* oxygen interstitial close to the amorphous HfO2/amorphous InGaZn4O7 interface, 1.6 Å into the amorphous HfO2 from interface 2, bonded to 1 O at charge +2, bonded to 1 Hf + 1 In + 2 Zn at charge -2: HISS (remark: one site in one model; a metastable level in HSE06; the defect moves or rebonds away from this site; its depth differs with its charge; the same calculation in HSE06 missed its lab check) (+1/-2) charge transition level above the VBM of amorphous InGaZn4O7 2.39 eV, (0/-1) charge transition level above the VBM of amorphous InGaZn4O7 2.36 eV